PtNiCu$_{2}$Al$_{4}$ [Pmmm] was studied in r²SCAN, where its E$_{form}$ equals -0.5 eV atom⁻¹.